{"compound": "Bi", "space_group": "C2/m", "method": "r2SCAN, with independent particles", "optical constant k of the film at 193 nm": 1.80, "thin-film refractive index (n) at λ = 193 nm": 0.91}
{"compound": "MnAu₄", "space_group": "I4/m, #87", "method": "r²SCAN", "ΔE_f [eV atom⁻¹]": -0.20}